{"formula": "Ba2WO5", "sg": "No. 62", "case": "point defect Ag(W), 1 out of 4", "xc": "PBEsol", "cell spin magnetic moment [Bohr magnetons]": 1, "max. atomic spin moment m_s [Bohr magnetons]": 0.228}
{"formula": "NiTi2O5", "sg": "No. 63", "case": "point defect V(O)⁰ (next to 2 Ni and 2 Ti), 48-atom supercell", "xc": "PBEsol", "cell spin magnetic moment [Bohr magnetons]": 10, "max. atomic spin moment m_s [Bohr magnetons]": 1.476}